Computed values

Within r2SCAN with HSE06 band edges, the v_Se defect in AgAl3As2Se2 (space group No. 115) is found to have a transition level above valence band (+2/0) of 0.14 eV, a transition level below conduction band (+2/0) of 1.92 eV, a transition level above valence band (0/-1) of 1.17 eV, a transition level below conduction band (0/-1) of 0.89 eV, a transition level above valence band (-1/-2) of 1.84 eV and a transition level below conduction band (-1/-2) of 0.23 eV.
The Mn_Zr defect in lanthanum zirconate (La2Zr2O7) (space group No. 12) was studied in r2SCAN with HSE06 band edges, where its unpaired electrons (charge +3) equals 0.00, its unpaired electrons (charge +2) equals 1, its unpaired electrons (charge +1) equals 2, its unpaired electrons (charge 0) equals 3, its unpaired electrons (charge -1) equals 4 and its unpaired electrons (charge -2) equals 5.